| formula | case | functional | Wiberg bond index between Sr and the carboxyl O of the ligand | minimum Sr–water Wiberg bond order | maximum Sr–OH₂ Wiberg bond index |
|---|---|---|---|---|---|
| aqueous-phase [Sr(C2H3O2)(H2O)8]+ | capped square antiprismatic, singlet, ligand bound by 1 carboxyl O; ligand, in any protonation state: acetate | ωB97M-V/SMD//B3LYP-D4 with no outer waters | 0.06 | 0.04 | 0.05 |